Simulation summary

vdW-DF-cx gives VIr3In2 in P4/mmm a DOS within ~0.2 eV of E<sub>F</sub> of 0.684 states/eV per atom.

r²SCAN gives a Co-for-Sn substitution in cassiterite (tin dioxide) (1 in 8) a substitution energy E<sub>sub</sub> of 3.60 eV.